First-principles data

[r2SCAN+rVV10] FeSc2TaS6 in P31m: largest atomic moment = 3.03 μB, magnetisation = 0.00 T, size of the spin polarisation at Fermi level = 0.00 %, lead of parallel spins over the best other order = -17 meV per magnetic atom
[r2SCAN+DMFT at 600 K] B2 O5 V2 in P2_1/c: magnetic ions' share of the states at the poorer edge of the gap by DMFT, taken as 0 if there is no gap or a wide band sets it = 64 %
[r2SCAN+U] Au1 F3 Mn1 in P1: volume = 14.2 Å³ per atom
[r2SCAN+rVV10] Ba3 Ir1 O5 in C2/c: formation energy = -2.35 eV per atom
[r2SCAN+rVV10] Bi1 C2 Cu1 O6 in Pna2_1: calculated least direct gap = 2.00 eV
[r2SCAN] SmScRu2Si2 in Pmn21: formation energy = -0.85 eV per atom
[r2SCAN] Cr4 Cu1 S8 V1 in P3m1: formation energy = -0.97 eV per atom
[PBEsol+DMFT at 600 K with a fixed double counting, paramagnetic] C10 Mn11 V14 in I4/m, double counting: fixed, bands: pbesol, kelvin: 600: paramagnet's gap by DMFT = 0.0 eV, paramagnet's largest lasting local moment along one axis by DMFT = 2.60 μB, largest instantaneous local moment along one axis by DMFT = 3.07 μB
[HSE06] barium trimolybdate in P2_1/c: formation energy = -2.16 eV per atom
[r2SCAN] ruthenium monoboride in P-6m2, no spin: volume = 10.1 Å³ per atom
[r2SCAN+D4] Bi2 Sb1 Se3 in P-3m1: shear modulus = 19 GPa, Young's modulus = 47 GPa
[r2SCAN+rVV10] Cr1 S1 Se3 Ti1 Zn1 in P4/nmm: volume = 19.8 Å³ per atom
[r2SCAN+rVV10] Ag2 O6 Sb1 Ta1 in R-3: volume = 11.8 Å³ per atom
[r2SCAN] Mo1 N4 Yb2 in P2_12_12: density = 9.29 g/cm³, energy above competing phases = 43 meV/atom, cohesive energy = 5.20 eV/atom
[r2SCAN] ZrMo3B2C2 in Amm2, (111) surface: surface energy = 2.00 J/m²
[HSE06] TlMg2RuO6 in R3: volume = 11.1 Å³ per atom